First-principles data

Compound & System & Theory & Effective number of nearest neighbors of Ba & Average bond length of Ba [angstrom] & Effective number of nearest neighbors of Zr & Average bond length of Zr [angstrom] & Effective number of nearest neighbors of W & Average bond length of W [angstrom] \\
\hline
antipolar o-ZrO$_{2}$ (Pbca) with 6.25% of cation sites occupied by Ba and 6.25% by W & fully relaxed, single Zr$_{28}$Ba$_{2}$W$_{2}$O$_{64}$ SQS & r2SCAN+rVV10 & 7.1 & 2.512 & 6.6 & 2.149 & 6.5 & 1.981 \\